Computed values

wurtzite GaN (space group P63mc, No. 186), complex formed by a Fe substitutional on Ga and an interstitial H atom, charge +1, C3v symmetry, local vibrational mode: the highest of 3, mainly a stretch of N-H by r2SCAN -> isotope shift of the harmonic wavenumber (D in place of the defect's H) -933.8 cm-1, harmonic H/D wavenumber ratio (D in place of the defect's H) 1.372, isotope shift of the harmonic wavenumber (¹⁵N in place of ¹⁴N at an N 1.02 Å from the defect's H) -6.9 cm-1
anatase TiO2 with 1 Nd for Ti and 1 interstitial H in 8 formula units, lowest arrangement found, stress-free by PBEsol (remark: the same calculation in r2SCAN+rVV10 missed its lab check; the rutile cell is partly reconstructed; these methods wrongly put other TiO2 phases below rutile) -> energy relative to the rutile phase -62.2 meV per formula unit
clean W(110), AlCl3 adsorbed on a full inhibitor layer of (dimethylamino)trimethylsilane (bound by SiMe3(NMe2) → SiC5H14N* + ½ H2; 2.0 per nm²), less one molecule per cell,, 1.48 nm² surface unit cell by transition-state theory on optB88-vdW//r²SCAN+rVV10 (remark: not checked against measurements; with estimated vibrations) -> Arrhenius activation energy of molecular desorption (250 °C) 2.80 eV, log10 of the rate constant of molecular desorption in s⁻¹ (150 °C) -16.7, log10 of the rate constant of molecular desorption in s⁻¹ (250 °C) -10.3, log10 of the rate constant of molecular desorption in s⁻¹ (350 °C) -6.0
clean Si(001)-2×1, reaction AsH2C(CH3)3(g) → AsHC(CH3)3* + H* (dissociative adsorption) at neighbouring atoms of two dimers in one row (bare Si and bare Si), 2.36 nm² cell by transition-state theory on rev-vdW-DF2//r²SCAN+rVV10 (remark: r2SCAN+rVV10 missed its lab check on barriers; the path was followed in a higher electronic state) -> log10 of the rate constant of crossing the barrier in s⁻¹ (from the adsorbed state, 400 °C) 11.2, log10 of the rate constant of crossing the barrier in s⁻¹ (from the adsorbed state, 600 °C) 11.6, log10 of the rate constant of crossing the barrier in s⁻¹ (from the adsorbed state, 800 °C) 11.8, log10 of the rate constant of crossing the barrier in s⁻¹ (from the adsorbed state, 1000 °C) 12.0